Computed values

Formula, Space group, Method, min. optical phonon freq. at Γ (imag. as negative) [cm⁻¹]
CuTaZn₂, "P4/mmm, no. 123", HISS, 117.8